First-principles data

r2SCAN run on CGeSi4 (Cm) finished: mean bond length between the C site and its 4 nearest neighbours = 2.005 Å